First-principles data

Within r²SCAN+U, Mn<sub>2</sub>SiO<sub>4</sub> (space group I-42d) is found to have a ρ of 3.88 g/cm^3 and an energy above the convex hull of competing phases of 13 meV atom⁻¹. In the lab, Mn2SiO4 (tephroite, Pnma) shows a density of 4.1 g/cm³. MnIn<sub>2</sub>Te<sub>3</sub>Se (space group Pmm2) was studied in r²SCAN+rVV10, where its ρ equals 5.33 g/cm^3, its energy above the convex hull of competing phases equals 72 meV atom⁻¹ and its cohesive energy of the solid equals 3.20 eV/atom. CrFeAs2 (space group Pnnm) was studied in r2SCAN meta-GGA, where its ρ equals 6.66 g/cm^3, its energy above the convex hull of competing phases equals 45 meV atom⁻¹, its cohesive energy of the solid equals 3.68 eV/atom and its density of states at the Fermi level equals 0.49 per eV per atom. Within r2SCAN meta-GGA, SrW<sub>3</sub> (space group P-3m1) is found to have a ρ of 9.86 g/cm^3, an energy above the convex hull of competing phases of 54 meV atom⁻¹, a cohesive energy of the solid of 6.37 eV/atom and a density of states at the Fermi level of 0.47 per eV per atom. Within r²SCAN+rVV10, SnWO5 (space group P21/c) is found to have a ρ of 7.66 g/cm^3, an energy above the convex hull of competing phases of 50 meV atom⁻¹ and a cohesive energy of the solid of 5.85 eV/atom. Within r2SCAN meta-GGA, CaSiAs<sub>2</sub>S<sub>6</sub> (space group C2) is found to have a ρ of 2.53 g/cm^3, an energy above the convex hull of competing phases of 15 meV atom⁻¹ and a cohesive energy of the solid of 3.82 eV/atom. Al<sub>2</sub>Mo<sub>4</sub>O<sub>9</sub> (space group P-3) was studied in r²SCAN+U, where its ρ equals 6.00 g/cm^3 and its energy above the convex hull of competing phases equals 28 meV atom⁻¹. Within r²SCAN+rVV10, BBi (space group P-1) is found to have a ρ of 8.34 g/cm^3, an energy above the convex hull of competing phases of 121 meV atom⁻¹, a cohesive energy of the solid of 4.30 eV/atom and a density of states at the Fermi level of 0.21 per eV per atom. CuGa<sub>2</sub>VN<sub>4</sub> (space group P222<sub>1</sub>) was studied in r2SCAN meta-GGA, where its ρ equals 5.78 g/cm^3, its energy above the convex hull of competing phases equals 92 meV atom⁻¹ and its cohesive energy of the solid equals 4.75 eV/atom. GeV<sub>2</sub>S<sub>5</sub> (space group P-1) was studied in r²SCAN+rVV10, where its ρ equals 3.77 g/cm^3, its energy above the convex hull of competing phases equals 81 meV atom⁻¹ and its cohesive energy of the solid equals 4.52 eV/atom. Within r²SCAN+rVV10, GeSi<sub>2</sub>Te<sub>5</sub> (space group P2<sub>1</sub>/c) is found to have a ρ of 4.83 g/cm^3, an energy above the convex hull of competing phases of 19 meV atom⁻¹ and a cohesive energy of the solid of 3.34 eV/atom. Within r2SCAN meta-GGA, Rb<sub>2</sub>GeF<sub>6</sub> (space group Immm) is found to have a ρ of 3.63 g/cm^3, an energy above the convex hull of competing phases of 140 meV atom⁻¹ and a cohesive energy of the solid of 4.05 eV/atom. Within r2SCAN meta-GGA, YCu<sub>5</sub>O<sub>4</sub> (space group P2/c) is found to have a ρ of 5.82 g/cm^3, an energy above the convex hull of competing phases of 48 meV atom⁻¹ and a cohesive energy of the solid of 4.80 eV/atom. SnNbO<sub>3</sub> (space group P2<sub>1</sub>/c) was studied in r²SCAN+rVV10, where its ρ equals 5.74 g/cm^3, its energy above the convex hull of competing phases equals 41 meV atom⁻¹, its cohesive energy of the solid equals 6.09 eV/atom and its density of states at the Fermi level equals 0.05 per eV per atom. Within r²SCAN+rVV10, Au<sub>2</sub>RuTe<sub>3</sub> (space group Pm) is found to have a ρ of 10.24 g/cm^3, an energy above the convex hull of competing phases of 65 meV atom⁻¹, a cohesive energy of the solid of 3.81 eV/atom and a density of states at the Fermi level of 0.14 per eV per atom. In<sub>5</sub>Ge<sub>3</sub> (space group P2<sub>1</sub>/m) was studied in r2SCAN meta-GGA, where its ρ equals 6.33 g/cm^3, its cohesive energy of the solid equals 2.94 eV/atom and its density of states at the Fermi level equals 0.29 per eV per atom. Within r²SCAN+U, FrFe<sub>2</sub>Cl<sub>7</sub> (space group C2/c) is found to have a ρ of 3.19 g/cm^3 and an energy above the convex hull of competing phases of 30 meV atom⁻¹. Within r²SCAN+U, LiFeGa<sub>4</sub>O<sub>8</sub> (space group P2/m) is found to have a ρ of 5.45 g/cm^3. SrSnO<sub>2</sub> (space group P4/nmm) was studied in r2SCAN meta-GGA, where its ρ equals 4.33 g/cm^3, its energy above the convex hull of competing phases equals 297 meV atom⁻¹ and its cohesive energy of the solid equals 4.70 eV/atom. Cu<sub>5</sub>GaO<sub>3</sub>S (space group I4/mmm) was studied in r²SCAN+rVV10, where its ρ equals 6.14 g/cm^3, its energy above the convex hull of competing phases equals 314 meV atom⁻¹, its cohesive energy of the solid equals 4.08 eV/atom and its density of states at the Fermi level equals 0.20 per eV per atom. Li3ScNi2 (space group Fd-3m) was studied in r2SCAN meta-GGA, where its ρ equals 3.06 g/cm^3, its energy above the convex hull of competing phases equals 232 meV atom⁻¹, its cohesive energy of the solid equals 3.02 eV/atom and its density of states at the Fermi level equals 0.69 per eV per atom. Within r2SCAN meta-GGA, Ir<sub>2</sub>O<sub>3</sub>F (space group P321) is found to have a ρ of 11.41 g/cm^3, an energy above the convex hull of competing phases of 178 meV atom⁻¹, a cohesive energy of the solid of 4.82 eV/atom and a density of states at the Fermi level of 0.48 per eV per atom. YCoB<sub>2</sub>O<sub>6</sub> (space group P-1) was studied in r²SCAN+U, where its ρ equals 4.69 g/cm^3 and its energy above the convex hull of competing phases equals 57 meV atom⁻¹. Li<sub>2</sub>C<sub>2</sub>O<sub>4</sub>·8H<sub>2</sub>O (space group P-1) was studied in r2SCAN meta-GGA, where its ρ equals 1.72 g/cm^3, its energy above the convex hull of competing phases equals 47 meV atom⁻¹ and its cohesive energy of the solid equals 3.99 eV/atom. Within r²SCAN+U, Cu<sub>3</sub>NiO<sub>4</sub> (space group P-1) is found to have a ρ of 6.54 g/cm^3 and an energy above the convex hull of competing phases of 73 meV atom⁻¹. GaSe (space group P21/c) was studied in vdW-DF-cx, where its ρ equals 5.50 g/cm^3. Experiment gives GaSe (phase not stated) a density of 5.03 g/cm³ (298 K). Within r²SCAN+U, Al<sub>2</sub>Ti<sub>3</sub>O<sub>5</sub> (space group Pmma) is found to have a ρ of 4.37 g/cm^3 and an energy above the convex hull of competing phases of 137 meV atom⁻¹. Within r²SCAN+rVV10, AgAuO<sub>2</sub>H<sub>2</sub> (space group P1) is found to have a ρ of 8.15 g/cm^3, an energy above the convex hull of competing phases of 36 meV atom⁻¹, a cohesive energy of the solid of 3.48 eV/atom and a density of states at the Fermi level of 0.05 per eV per atom. Within r²SCAN+rVV10, TiRuS<sub>3</sub> (space group P2<sub>1</sub>/c) is found to have a ρ of 4.92 g/cm^3, an energy above the convex hull of competing phases of 79 meV atom⁻¹, a cohesive energy of the solid of 5.26 eV/atom and a density of states at the Fermi level of 0.05 per eV per atom. Within r2SCAN meta-GGA, Mn3Fe4 (space group I4/mmm) is found to have a ρ of 7.29 g/cm^3, an energy above the convex hull of competing phases of 62 meV atom⁻¹, a cohesive energy of the solid of 3.99 eV/atom and a density of states at the Fermi level of 0.75 per eV per atom. Co<sub>2</sub>Pd<sub>3</sub>Ge<sub>3</sub> (space group P6<sub>3</sub>/mcm) was studied in r2SCAN meta-GGA, where its ρ equals 9.89 g/cm^3, its energy above the convex hull of competing phases equals 90 meV atom⁻¹, its cohesive energy of the solid equals 4.42 eV/atom and its density of states at the Fermi level equals 0.30 per eV per atom. LaMoGa (space group Pmmn) was studied in r2SCAN meta-GGA, where its ρ equals 7.07 g/cm^3, its energy above the convex hull of competing phases equals 72 meV atom⁻¹, its cohesive energy of the solid equals 4.52 eV/atom and its density of states at the Fermi level equals 0.64 per eV per atom.